PBE+D3(BJ) predicts that In3GaSe4 in P3m1 (-1% biaxial strain in the (11-20) plane) has a perpendicular strain ε_⊥ along the (112̄0) normal of 0.528 %.
PBE predicts that Hg₂Zn₆S₇Se in P3m1, No. 156 (biaxially strained by -1% in the (112̄0) plane) has a perpendicular strain ε_⊥ along the (112̄0) normal of 0.931 %.
PBE predicts that RbYS2 in R-3m (+1% biaxial strain in the (11-20) plane) has a perpendicular strain ε_⊥ along the (112̄0) normal of -0.521 %.
PBEsol gives Y₂Ru₃Ni in R3̄m, No. 166 (biaxially strained by +2% in the (112̄0) plane) a perpendicular strain ε_⊥ along the (112̄0) normal of -2.115 %.